Calculated properties

Q: What does r²SCAN give for Co₂ZrSi₂ in #139?
A: The cell length a is 3.719 angstrom and the cell length c is 9.6016 angstrom.

Q: What does B2GP-PLYP-D3(BJ)//ωB97X-D3(BJ) give for the gas-phase dissociation GaMe2(NHMe) → GaMe(NHMe) + CH3 (remark: not checked against measurements)?
A: The BDE at 0 K is 3.22 eV.